Calculated properties

an Ru atom dissolved interstitially in amorphous Pd80Si20 (relaxed from the largest voids, mean over sites) was studied in DFT (r2SCAN) (remark: not checked against measurements; a learned potential made the glass), where its solution energy (against bulk Ru) equals 1.60 eV.

an extra Ru atom in amorphous Zr2Al2O7 (charge +3, Fermi level at mid-gap, mean over cells' lowest sites) was studied in DD-PBE0 on r2SCAN geometries (remark: not checked against measurements; a learned potential made the glass), where its solution energy (against a free Ru atom) equals -3.40 eV.

Within DFT (r2SCAN), the V_Al–B complex in TiAl3 (titanium trialuminide) in I4/mmm, #139 (the lowest of the inequivalent Al sites, B next to 4 Ti and 8 Al, including the vacancy's formation, B taken from α-rhombohedral B, removed Al referred to the pure element) (remark: not checked against measurements) is found to have a solution energy (without zero-point energy) of 1.73 eV.

a single Sb impurity atom in fluorosilicate glass (FSG) (SiOF) with 7% F (charge -1, Fermi level at mid-gap, mean over cells' lowest sites) was studied in HSE06 on r2SCAN geometries (remark: not checked against measurements; the glass is a bond-switching model), where its solution energy (against a free Sb atom) equals 2.94 eV.

One Kr atom in borophosphosilicate glass with three B and two P to 14 Si (modelled as Si28B6P4O75) (at one cell's lowest site, centred 2.98 Å from the nearest atom of the undisturbed glass, closest contact Kr to O 3.12 Å) was studied in PBE0-D3(BJ) on r2SCAN+rVV10 geometries (remark: not checked against measurements; the glass is a bond-switching model), where its solution energy (from the free gas, negative if bound) equals -0.19 eV.

Within RPBE on rescaled r2SCAN geometries, the V_Ti–F complex in TiAl (titanium aluminide) in P4/mmm, #123 (F next to 4 Ti, one Al atom moved from its own site to a site of Ti, including the vacancy's formation, F taken from HF with release of H2, removed Ti referred to the pure element) (remark: not checked against measurements; run without spin, though r2SCAN would give the crystal moments) is found to have a solution energy (without zero-point energy) of 1.97 eV and a solution energy (with zero-point energy from r2SCAN) of 1.92 eV.

Within optB86b-vdW on r2SCAN geometries, Cu_{Ta} in Ta2N (ditantalum nitride) in P-31m, #162 (rich limits set by the pure elements or spontaneous vacancies, ignoring other compounds) (remark: not checked against measurements) is found to have a solution energy (Ta-rich, Cu from bulk Cu) of 2.49 eV and a solution energy (N-rich, Cu from bulk Cu) of 0.94 eV.

Within PBEsol on rescaled r2SCAN geometries, the V_Ta–F complex in TaC (tantalum carbide) in Fm-3m, #225 (F next to 5 Ta and 7 C, host C displaced off the lattice sites, including the vacancy's formation, F taken from F2 gas, removed Ta referred to the pure element) (remark: not checked against measurements) is found to have a solution energy (without zero-point energy) of 3.49 eV and a solution energy (with zero-point energy from r2SCAN) of 3.50 eV.

an Co atom dissolved interstitially in amorphous Si2N2O (charge 0, mean over cells' lowest sites) was studied in HSE06 on r2SCAN geometries (remark: not checked against measurements; a learned potential made the glass; the guest binds to a flaw of the glass in some cells; the glass settled further in some cells), where its solution energy (against a free Co atom) equals -2.04 eV.

One He atom in hydrogenated amorphous silicon carbonitride (SiCN:H) with 21% H (modelled as Si46N32C26H28) (at one cell's lowest site, centred 2.37 Å from the nearest atom of the undisturbed glass, closest contact He to H 2.39 Å) was studied in r2SCAN on r2SCAN+rVV10 geometries (remark: not checked against measurements; the glass is a bond-switching model), where its solution energy (from the free gas, negative if bound) equals 0.04 eV.

One Ne atom in sp²-bonded amorphous BN (at one cell's lowest site, centred 2.86 Å from the nearest atom of the undisturbed glass, closest contact Ne to N 2.90 Å) was studied in r2SCAN+rVV10 (remark: not checked against measurements; the glass is a bond-switching model), where its solution energy (from the free gas, negative if bound) equals -0.14 eV and its zero-point correction to the solution energy equals 0.02 eV.

Within PBEsol on rescaled r2SCAN geometries, the V_Al–O complex in NbAl3 (niobium trialuminide) in I4/mmm, #139 (the lowest of the inequivalent Al sites, O next to 4 Al and 1 Nb, including the vacancy's formation, O taken from H2O with release of H2, removed Al referred to the pure element) (remark: not checked against measurements) is found to have a solution energy (without zero-point energy) of 2.72 eV and a solution energy (with zero-point energy from r2SCAN) of 2.50 eV.

an Mo atom dissolved interstitially in amorphous GeO2 (charge +2, Fermi level at mid-gap, mean over cells' lowest sites) was studied in r2SCAN+rVV10 on r2SCAN geometries (remark: not checked against measurements; a learned potential made the glass), where its solution energy (against bulk Mo) equals -0.52 eV and its solution energy (against a free Mo atom) equals -6.50 eV.

Within DD-PBE0 on r2SCAN geometries, an Ru atom dissolved interstitially in amorphous Al3O3N (charge +3, Fermi level at mid-gap, mean over cells' lowest sites) (remark: not checked against measurements; a learned potential made the glass) is found to have a solution energy (against a free Ru atom) of -1.49 eV.

Within DFT (r2SCAN), the V_N–F complex in TaN (tantalum nitride) in P-62m, #189 (F next to 5 Ta, including the vacancy's formation, F taken from HF with release of H2, removed N referred to the pure element) (remark: not checked against measurements) is found to have a solution energy (without zero-point energy) of 5.22 eV and a solution energy (with zero-point energy) of 5.15 eV.

an Zn atom dissolved interstitially in amorphous Ta2O5 (charge +2, Fermi level at mid-gap, mean over cells' lowest sites) was studied in HSE06 on r2SCAN geometries (remark: not checked against measurements; a learned potential made the glass), where its solution energy (against a free Zn atom) equals -3.33 eV.